{"formula": "MgZn3Si4O12", "sg": "C2", "xc": "HSE06", "remark": "doubtful: it includes the strain energy of another functional's geometry", "ΔH_mix relative to ZnSiO3 (Ibam) and MgSiO3 (Ibam) [meV/atom]": -1.845}